Calculated properties

crystal; symmetry; system; theory; remark; result; measured
CaIrGa3; Pm-3m; -; DFT (r2SCAN); -; average volume per atom 17 A^3/atom; -
BiCu2O4; I41/a; -; r2SCAN+rVV10; -; total magnetic moment per atom 0.0 μB per atom; -
Mg16Co15SnGe16; I-42m; -; DFT (r2SCAN); the magnetic order is undecided; total magnetic moment per atom 0.0 μB per atom; -
LN-type zinc metastannate; -; -; DFT (r2SCAN); -; "ρ 6.84 g/cm³; energy above the lowest-energy combination of other phases 32 meV/atom; cohesive energy 4.36 eV atom⁻¹"; -
Lu2TiO5; Ama2; -; hybrid DFT (HSE06); -; theoretical bandgap energy 4.9 eV; -
Zr2BS MAX phase; -; -; r2SCAN+rVV10; -; "rigidity modulus 110 GPa; elastic modulus (E) 265 GPa"; -
MnGe2Te4; R-3m; -; r2SCAN+U+rVV10; -; "energy of exfoliation 21.5 meV/Å^2; exfoliation energy without dispersion correction 6 meV/Å^2"; -
Li2CdZnP2; R3m; -; hybrid DFT (HSE06); -; theoretical bandgap energy 1.8 eV; -
Mg3In2Se6; R3; (11-23) surface; r2SCAN+rVV10; -; surface energy σ 0.6 J/m^2; -
Fe2Ir; I4/mmm; -; DFT (r2SCAN); -; "ρ 12.97 g/cm³; energy above the lowest-energy combination of other phases 10 meV/atom; cohesive energy 5.65 eV atom⁻¹; electronic DOS g(EF) 0.50 per eV per atom"; -
Cu2MgSiSe2S2; Pmn21; -; r2SCAN+rVV10; -; total magnetic moment per atom 0.0 μB per atom; -
manganese monogermanide (MnGe); P213; -; DFT (r2SCAN); -; total magnetic moment per atom 0.0 μB per atom; "saturation moment per atom = 0.95 μB (B20, in a saturating field, 5 K, approximate; field-induced technical saturation above about 13 T, helimagnet, magnetization curves)"
Mg3MnTe4; Pmn21; -; r2SCAN+rVV10; -; "ρ 4.03 g/cm³; energy above the lowest-energy combination of other phases 14 meV/atom; cohesive energy 3.27 eV atom⁻¹"; -
Rh5Ge3; Pbam; -; DFT (r2SCAN); -; average volume per atom 14 A^3/atom; -
Ti5TaCo4; P4/mmm; -; DFT (r2SCAN); -; "rigidity modulus 79 GPa; elastic modulus (E) 202 GPa"; -
ZrNb5C5; C2/m; (010) surface; DFT-PBEsol; -; WF 3.7 eV; -